First-principles data

## Ba2CrS3 (Pnma)
r2SCAN+rVV10 results
d ln μ/d ln V of the magnetic moment μ: 0.08
bulk modulus B: 47.2 GPa

## GdAu2 (I4/mmm)
DFT (r2SCAN) results
d ln μ/d ln V of the magnetic moment μ: 0.02
bulk modulus B: 99.9 GPa

## La₉Al₃N₂ (P3̄m1)
DFT (r2SCAN) results
d ln μ/d ln V of the magnetic moment μ: 2.30
bulk modulus B: 48.4 GPa

## TaNi₁₄Al (P4/mmm)
DFT (r2SCAN) results
d ln μ/d ln V of the magnetic moment μ: 1.04
bulk modulus B: 218 GPa

## Heusler Co₂TaAl
DFT (r2SCAN) results
d ln μ/d ln V of the magnetic moment μ: 1.12
bulk modulus B: 214 GPa

## EuCu₂Sn₂ (C2/m)
DFT (r2SCAN) results
d ln μ/d ln V of the magnetic moment μ: 0.04
bulk modulus B: 69.2 GPa

## Ta3Te2Se4 (P3m1)
r2SCAN+rVV10 results
d ln μ/d ln V of the magnetic moment μ: 0.43
bulk modulus B: 30.9 GPa

## La₄RuN (C2/m)
r2SCAN+rVV10 results
d ln μ/d ln V of the magnetic moment μ: -7.80
bulk modulus B: 31.8 GPa